Simulation summary

At the r2SCAN+rVV10 level, the etch step CH3Cl(g) → CH3 (on 2 Ni) + Cl (on 4 Ni) (CH3Cl breaking its C-Cl bond) on Ni(100) at zero adsorbate coverage (0.96 nm^2 surface supercell) shows an atomic charge of the reacting Ni atom at the transition state from Bader analysis of 0.14 e, an atomic charge of the reacting C atom at the transition state from Bader analysis of -0.03 e and an atomic charge of the reacting Cl atom at the transition state from Bader analysis of -0.44 e.